crystal  symmetry  system  method  result
InScYb2O  P4/mmm, #123  -  BEEF-vdW  density of states N(E) averaged over approximately EF ± 0.2 eV 0.367 states/eV per atom
Zn6CuMn  P4/mmm, #123  -  DFT-LDA  density of states N(E) averaged over approximately EF ± 0.2 eV 0.353 states/eV per atom; degree of spin polarisation around EF -23.69 %; maximum local spin moment 2.831 μ_B
MnP-type NiSi  Pnma  +3% biaxial strain in the (001) plane  GGA-PBEsol  density of states N(E) averaged over approximately EF ± 0.2 eV 0.234 states/eV per atom; strain energy 18.84 meV atom⁻¹; average in-plane stress (tensile positive) 8.223 GPa
PdMgSrGe2  I-4m2, #119  applied [100]–[001] shear of +4.5%  GGA-PBEsol  density of states N(E) averaged over approximately EF ± 0.2 eV 0.331 states/eV per atom; strain energy 6.424 meV atom⁻¹; tangential stress 2.249 GPa
ordered TiS1.5Se0.5  Pm, #6  -  rVV10  density of states N(E) averaged over approximately EF ± 0.2 eV 0.208 states/eV per atom
Hf3MgAs4  Pm-3m, #221  -  vdW-DF3-opt1  density of states N(E) averaged over approximately EF ± 0.2 eV 0.315 states/eV per atom; Hill-averaged shear modulus GH 67.87 GPa; aggregate Young's modulus Y (VRH) 170.6 GPa; elastic stiffness constant C11 281.8 GPa; elastic stiffness constant C12 34.43 GPa; elastic stiffness constant C44 44.36 GPa
Al4Ga2Sr  Cmmm, #65  -  r2SCAN+SOC  density of states N(E) averaged over approximately EF ± 0.2 eV 0.442 states/eV per atom
CuMoCo  P4/nmm, #129  cell parameters taken from TiMoCu  HSE  density of states N(E) averaged over approximately EF ± 0.2 eV 0.381 states/eV per atom
AlBa2Si3  Imm2, #44  -  MS2  density of states N(E) averaged over approximately EF ± 0.2 eV 0.472 states/eV per atom
AuHf4C2As  P-6m2, #187  -  r²SCAN  density of states N(E) averaged over approximately EF ± 0.2 eV 0.406 states/eV per atom
MoTi4Nb  P3m1, #156  -  r2SCAN+rVV10  density of states N(E) averaged over approximately EF ± 0.2 eV 1.371 states/eV per atom
TiNb2Sb  P42/mmc  -  HSEsol  density of states N(E) averaged over approximately EF ± 0.2 eV 0.712 states/eV per atom